First-principles data

Sm$_{2}$ZnGa (space group P4/mmm, tetragonal) | PET-OMat-S (machine-learned potential) | C$_{44}$: 40.62 GPa | Hill-averaged Poisson ratio: 0.300 | polycrystalline longitudinal elastic wave velocity v$_{l}$: 3.446 km s⁻¹ | isotropic aggregate V$_{S}$: 1.841 km s⁻¹ | θ$_{D}$^el: 211.5 K
TiRh$_{4}$Pt (space group F-43m, cubic) | r2SCAN | lowest optical phonon frequency at Γ (imaginary shown as negative): -134.8 cm-1